First-principles data

| formula | space group | method | energy of formation [eV/atom] |
|---|---|---|---|
| YHfGe2N5 | P-42m | r2SCAN | -0.82 |
| Bi2CoSnO6 (bismuth cobalt tin oxide) | P2_1/c, monoclinic | r²SCAN+U+rVV10 | -1.50 |